Computed values

According to OFR2, the (001) surface plane of Pd₃AsSe [C2/m, No. 12] (t_film = 12.8 Å) has a calculated band gap of 0.00 eV.
At the DFT (PBEsol) level, a neutral phosphorus-site vacancy (next to 4 Al) in GaAl₂P₃ [P3m1, No. 156] (vs. pure elements, 24 atoms/cell) shows a defect formation energy of 3.89 eV.
At the DFT (r2SCAN) level, a chlorine substitutional on oxygen (site 1 of 7) in alpha-disodium dichromate (1 out of 28) shows a net spin moment of the cell of 1 μB and a largest spin moment on one atom of 0.762 μB.
According to DFT (r2SCAN), a bismuth substitutional on tin in Au₇Ag₃Sn₂ [P2/m, No. 10] (1 out of 4) has a lattice constant a of 3.985 Å, a lattice constant b of 4.105 Å, a lattice constant c of 14.90 Å, a mean distance from the doped site to its 8 nearest neighbours of 2.963 Å and a change in volume per atom of 1.437 %.
According to MACE-MPA-0 (machine-learned potential), neutral tellurium on the tungsten site (next to 6 Se) in TaWSe₃Te [P3m1, No. 156] (vs. pure elements, 36 atoms/cell) (remark: doubtful: it includes the strain energy of another functional's geometry) has a defect formation energy of 3.80 eV.
According to rSCAN, the neutral nitrogen interstitial in Ca₃Ag₂Al₉ [C2/m, No. 12] (cell size N_atoms = 28) has a density of states within about 0.4 eV of the Fermi level of 0.246 states/eV per atom.
According to HSE03, the (001) surface plane of InHBr [C2/m, No. 12] (t_film = 8.9 Å) has an ionization potential of 5.61 eV.
At the BEEF-vdW level, a neutral copper-site vacancy (site 1 of 3) in Ba₂Cu₄SnSb₃ [P4̄m2, No. 115] (cell size N_atoms = 30) shows a density of states within about 0.4 eV of the Fermi level of 0.385 states/eV per atom.
At the DFT (PBEsol) level, the (100) surface plane of UCuSb₂ [P4/nmm, No. 129] (t_film = 8.6 Å) shows a surface energy of 1.14 J/m².
At the DFT (r2SCAN) level, a 2D sheet of B₇N₄P₃ [Cm, No. 8] (thickness of 2 layers) (remark: doubtful) shows an ionization potential of 4.27 eV.
At the DFT (PBEsol) level, neutral magnesium on the zinc site in ordered CaMg₁.₅Zn₀.₅ [P6₃/mmc, No. 194] (vs. pure elements, 36 atoms/cell) shows a defect formation energy of 0.28 eV.
At the DFT (r2SCAN) level, the (010) surface of Mn2B [Fddd] (7.1 Å film) (remark: doubtful: the cells may be in different spin or electronic states, so their differences needn't come from the stated change) shows a mean distance to the nearest neighbour of 2.060 Å, a distance between the film's outermost nuclei of 6.027 Å and a shortest distance between two atoms of 2.011 Å.
At the MACE-MPA-0 (machine-learned potential) level, La₃AgO₆ [P2/m, No. 10] (remark: without LO-TO splitting) shows a top optical phonon of 568 cm⁻¹.
At the optB88-vdW level, the (100) surface plane of ordered Sr₀.₈Ca₀.₂S [I4/mmm, No. 139] (t_film = 8.4 Å) shows an ionization potential of 4.41 eV.
According to DFT (PBEsol), CoPt4Ni4 [I4/mmm] (remark: without LO-TO splitting) has a top optical phonon of 229 cm⁻¹.
According to hybrid DFT (HSE06), a substitutional hafnium atom in metallic lithium [Immm, No. 71] (1 out of 48) has a density of states within about 0.4 eV of the Fermi level of 0.425 states/eV per atom.
At the DFT (PBEsol) level, a zinc substitutional on manganese (next to 4 Co and 4 Mn) in inverse Heusler Mn₂CoGa (1 out of 16) (remark: doubtful) shows a lattice constant a of 5.680 Å, a mean distance from the doped site to its 8 nearest neighbours of 2.475 Å and a change in volume per atom of 0.853 %.
At the SOGGA11-X level, a palladium substitutional on silicon (site 2 of 2) in silicon dioxide [P2₁, No. 4] (1 out of 16) (remark: doubtful) shows a calculated widest gap near the Fermi level of 3.936 eV. Experimentally, undoped SiO2 (amorphous, fused silica) has a band gap of 9.0 eV (298 K).
At the hybrid DFT (HSE06) level, a film with its surfaces parallel to the (101̄0) planes of Zr₆PdSe₂ (thickness: approx. 13 Å, indexing: ordered cell) shows a density of states within about 0.2 eV of the Fermi level of 0.685 states/eV per atom.
At the DFT (PBEsol) level, a tin substitutional on indium in MgLaAgIn [F4̄3m, No. 216] (1 out of 8) shows a substitution energy of -0.33 eV.
At the DFT (PBEsol) level, the (100) surface plane of Ca₂AlF₈ [C2/m, No. 12] (t_film = 13.1 Å) shows a surface energy of 0.59 J/m².
According to DFT (PBEsol), In₂NSb [Pmc2₁, No. 26] has an elastic Debye temperature of 206.1 K.
According to MACE-MPA-0 (machine-learned potential), a neutral Ta vacancy in Ta2Mn3Ge [P63/mmc] (36-atom cell, from the pure elements) has a defect formation energy of 3.21 eV.
According to hybrid DFT (HSE06), the (11-20) surface of ULa2O6 [P-3m1] (5.9 Å film) has a mean distance to the nearest neighbour of 2.142 Å, a distance between the film's outermost nuclei of 5.362 Å and a shortest distance between two atoms of 1.920 Å.
According to hybrid DFT (HSE06), a hafnium substitutional on zirconium in Zr₂Pd₉Al [P4/mmm, No. 123] (1 out of 4) has a density of states within about 0.4 eV of the Fermi level of 0.169 states/eV per atom.
According to r2SCAN+D4, the (101̄0) surface plane of Rb₂NaAs [P6₃/mmc, No. 194] (t_film = 9.3 Å) (remark: doubtful: it includes the strain energy of another functional's geometry) has a surface energy of 0.38 J/m².
According to DFT (PBEsol), the (010) surface of YScN2 [C2/m] (14.9 Å film) has an ionization potential of 2.99 eV.
According to DFT (PBEsol), a copper substitutional on iron in WFePd₆ [P4/mmm, No. 123] (1 out of 4) has a density of states within about 0.4 eV of the Fermi level of 0.799 states/eV per atom, a spin polarisation near the Fermi level of -39.20 %, a net spin moment of the cell of 13.03 μB and a largest spin moment on one atom of 3.379 μB.
At the DFT (r2SCAN) level, a neutral lithium-site vacancy in lithium hexafluorotitanate [P3̄1m, No. 162] (cell size N_atoms = 27) shows a mean outward shift of the defect site's first shell of neighbours of 0.067 Å and a largest shift of a host atom of 0.127 Å.
According to hybrid DFT (HSE06), PtCu₂Ni₄ [P1̄, No. 2] has a net moment of 0.51 μB per atom.
At the HSEsol level, ZrNbN2 [P63mc] shows a density of states within about 0.4 eV of the Fermi level of 0.338 states/eV per atom.
At the vdW-DF2 level, a film with its surfaces parallel to the (101) planes of V₈Pt (around 11 Å thick, {310} surface in the parent cubic setting) shows a density of states within about 0.2 eV of the Fermi level of 1.132 states/eV per atom.